According to r2SCAN+rVV10, Ge3As4 (P-43m) has a net magnetic moment μ of 0.00 Bohr magnetons per atom.
At the r2SCAN level, Ga2ZrO5 (P2_1/c) shows a ρ of 6.17 g/cc, a ΔE vs. competing phases of 60 meV atom⁻¹ and a crystal binding energy relative to isolated atoms of 5.84 eV per atom.
According to r2SCAN, AlSbO4 (Cmmm) has an atomic volume of 10.2 Å³/atom.
At the HSE06 level, Ba3In4O9 (R32) shows a computed smallest valence-to-conduction band separation at the same k-point of 3.08 eV.
According to r2SCAN, LiNb3V8In4 (Pm-3m) has a net magnetic moment μ of 0.00 Bohr magnetons per atom.
At the r2SCAN level, TiRuO4 (P2_1/c) shows an atomic volume of 10.5 Å³/atom.
At the r2SCAN level, Cd4TlAs3 (R-3m) shows an atomic volume of 26.1 Å³/atom.
At the r2SCAN level, HfTi7 (P6_3/mmc) shows a shear modulus G of 39 GPa and a Young's modulus of elasticity of 104 GPa.
At the r2SCAN level, ZrPd2 (I4/mmm) shows an atomic volume of 17.2 Å³/atom.
According to r2SCAN+rVV10, GeIr2O7 (C2221) (remark: the magnetic order is undecided) has a highest magnetic moment on any atom of 0.27 μB, a magnetisation μ0M of 0.07 T, a magnitude of the spin polarization at the Fermi level of 11 % and a FM stabilisation energy against the most favourable competing order of -1 meV per magnetic atom.
According to r2SCAN, Cu5AlSi (C2/m) has an atomic volume of 12.2 Å³/atom.
According to r2SCAN, Y3Rh2Sb3 (P2_1/m) has a ρ of 7.40 g/cc, a ΔE vs. competing phases of 18 meV atom⁻¹, a crystal binding energy relative to isolated atoms of 5.03 eV per atom and an electronic DOS g(EF) of 0.48 per eV per atom.